Simulation summary

Calculations on AgGaTe2(101) (I-42d) covered by AlP(110) (F-43m) with r2SCAN+rVV10 yield a W_sep of 0.692 J/m^2, a shortest interfacial contact distance of 2.37 Å and a dipole-induced potential shift at the interface of 0.0873 eV.